Computed values

Crystal; Case; Theory; Remark; E_VBM − EF of the pure host at equal hole concentration with a homogeneous compensating background charge [eV]
InAs (F-43m) with Mg on 3.7% of the In sites (6.6×10²⁰ cm⁻³); periodic array of neutral dopants, at the undoped r2SCAN+rVV10 lattice, no spin-orbit coupling; LAK on r2SCAN geometries; not checked against measurements; 0.195
InP (F-43m) with C replacing 3.7% of the P atoms (7.3×10²⁰ cm⁻³); periodic array of neutral dopants, at the undoped r2SCAN+rVV10 lattice, no spin-orbit coupling; LAK on r2SCAN geometries; not checked against measurements; 0.184